Simulation summary

Calculations on the (1 0 0) face of Sb1 Y2 [P4/nmm, No. 129] (thickness t = 4.4 Å) with GGA-PBEsol (remark: doubtful) yield a density of states within about 0.2 eV of the Fermi energy of 1.554 states/eV per atom.

Calculations on the (1 1 0) face of Fe1 Mn1 Ta2 [P4/mmm, No. 123] (thickness t = 8.6 Å) with r²SCAN yield a magnetic moment of 0.6 Bohr magnetons per atom.

Calculations on neutral antisite antimony on the tin sublattice (Sb_Sn) in Au1 Pd3 Sb6 Sn2 [R-3, No. 148] (24-atom supercell, referenced to the pure elements) with MS0 (remark: doubtful: it includes the strain energy of another functional's geometry) yield an E_f of -0.3 eV.

Calculations on the (10-10) face of C1 Sc2 [P-3m1, No. 164] (thickness t = 14.2 Å) with DFT-LDA yield a density of states within about 0.2 eV of the Fermi energy of 1.020 states/eV per atom.

Calculations on the neutral zinc vacancy (V_Zn) (8-fold site) in Pd1 Rh2 Zn3 [P4/mmm, No. 123] (24-atom host supercell) with r²SCAN yield an average outward breathing displacement of the defect's nearest neighbours of -0.070 Å and a largest displacement magnitude among host-lattice atoms of 0.088 Å.

With r²SCAN, we obtain for a (10-10)-oriented film of Fe4 Mo1 Ta1 (approximately 8 Å thick) (remark: doubtful) a magnetic moment of 1.4 Bohr magnetons per atom.

With PET-OMAD-S (machine-learned potential), we obtain for the (11-20) face of ordered NaTaSe0.5S1.5 [P3m1, No. 156] (thickness t = 6.8 Å) a specific surface energy of 1.2 J/m2.

Calculations on a neutral nitrogen interstitial (N_i) in Ba1 Ce1 N2 [P63/mmc, No. 194] (32-atom host supercell) with GGA-PBEsol yield a largest displacement magnitude among host-lattice atoms of 0.822 Å.

Calculations on rhenium substituting for yttrium (Re_Y) in M-YNbO4 (substitution level 1/8) with BLYP yield a total spin moment per cell of 2 μ_B and a largest local magnetic moment (spin contribution) of 1.671 μ_B.

Calculations on the (101) surface of YB2C2 [I4/mcm] (8.5 Å film) with optB86b-vdW (remark: doubtful: it includes the strain energy of another functional's geometry) yield a specific surface energy of 1.9 J/m2.

Calculations on ScAl2Si [I-4m2] with HISS yield a density of states within about 0.2 eV of the Fermi energy of 0.266 states/eV per atom and an average Fermi velocity of 8.064 10⁵ m/s.

With GGA-PBEsol, we obtain for the (11-20) face of C2 Ge1 Ti4 Zn1 [P-6m2, No. 187] (thickness t = 7.6 Å) a specific surface energy of 2.4 J/m2.

With HSE, we obtain for ordered Mg0.5Cd0.5S0.5Se0.5 [P3m1, No. 156] a volume per atom of 26 Å³ per atom.

With r²SCAN, we obtain for the neutral silver vacancy (V_Ag) in Ag1 Ba1 Bi1 [P-6m2, No. 187] (24-atom supercell, referenced to the pure elements) an E_f of 0.4 eV.

Calculations on the (1 0 1) face of ordered Mg2.5Zn0.5Cu2 [P4/mmm, No. 123] (thickness t = 9.2 Å) with HSE yield a WF of 3.8 eV.

With r²SCAN, we obtain for a neutral palladium interstitial (Pd_i) in Pd2 Sc3 Zn3 [P-62m, No. 189] (24-atom supercell, referenced to the pure elements) an E_f of -1.5 eV.

With BEEF-vdW, we obtain for FeGeOSe [Pca21] (remark: not the ground state) a volume per atom of 19 Å³ per atom.

With optB86b-vdW, we obtain for Si substituting for Ga in a sheet of Mn2Ga2Se5 (25% Si) (remark: not the ground state; doubtful) a WF of 4.1 eV.

With HSE06+D3(BJ), we obtain for arsenic substituting for sulfur (As_S) (site 1 of 3) in Pt4 S3 Se7 Ti1 [P3m1, No. 156] (substitution level 1/9) a density of states within about 0.4 eV of the Fermi energy of 0.128 states/eV per atom.

Calculations on Te6 V1 Zr2 [C2/m, No. 12] with DFT-LDA yield a density of states within about 0.4 eV of the Fermi energy of 0.570 states/eV per atom, a degree of spin polarisation around E_F of 51.17 % and a largest local magnetic moment (spin contribution) of 1.737 μ_B.

Calculations on the (11-20) surface of CaScCu2Ge2 [P-3m1] (4.2 Å film) with GGA-PBEsol yield a specific surface energy of 1.4 J/m2.

Calculations on Au5 Nb1 Pd3 [Imm2, No. 44] with GGA-PBEsol yield a calculated bandgap of 0.0 eV.

Calculations on Lu substituting for Sn in Ni3Sn [P63/mmc] (1 in 6) with DFT-LDA yield a density of states within about 0.4 eV of the Fermi energy of 0.857 states/eV per atom.

Calculations on the (1 0 0) face of Al1 Fe2 La1 O6 [Imm2, No. 44] (thickness t = 11.1 Å) with r²SCAN yield a largest local magnetic moment (spin contribution) of 3.976 μ_B.